Simulation summary

DFT (r2SCAN) gives the (201) surface of AlV2O6 [P42/mnm] an E_surf of 0.61 J/m2. r2SCAN+rVV10 gives the (20-21) surface plane of Ti3Ru3SiP2 [P-62m] an E_surf of 2.36 J/m2. r2SCAN+rVV10 predicts that the (210) surface of AgTe2 [Pa-3] has an E_surf of 0.44 J/m2. DFT (r2SCAN) predicts that the (113) surface plane of Hf2Nb9Tc [Pmm2] has an E_surf of 2.21 J/m2. DFT-PBEsol gives the (10-10) surface plane of ordered Hf2In0.5Ga0.5C [P-6m2] an E_surf of 2.06 J/m2. r2SCAN+rVV10 gives the (100) surface plane of HgGeS [P21/m] an E_surf of 0.28 J/m2. DFT (r2SCAN) gives the (100) surface plane of Ra2SiO4 [C2/m] an E_surf of 0.35 J/m2. DFT (r2SCAN) gives the (010) surface plane of RaHg [Cmcm] an E_surf of 0.33 J/m2. DFT (r2SCAN) predicts that the (10-10) surface of TiW3 [R-3m] has an E_surf of 3.35 J/m2. DFT (r2SCAN) gives the (11-23) surface plane of ordered MnGe0.25Si0.75 [R3] an E_surf of 1.60 J/m2. r2SCAN+rVV10 gives the (130) surface plane of TeOBr2 [Imm2] an E_surf of 0.16 J/m2. DFT (r2SCAN) gives the (015) surface of Ir2Al3 [Immm] an E_surf of 1.70 J/m2. r2SCAN+rVV10 predicts that the (01-11) surface of Pt2Ag [P-3m1] has an E_surf of 1.80 J/m2. DFT (r2SCAN) predicts that the (10-10) surface plane of InSn4 [P6/mmm] has an E_surf of 0.36 J/m2. DFT (r2SCAN) gives the (100) surface plane of GaN [P42/mnm] an E_surf of 1.28 J/m2. DFT (r2SCAN) predicts that the (0001) surface of Rb2W3O9(TeO3) [P31c] has an E_surf of 0.36 J/m2.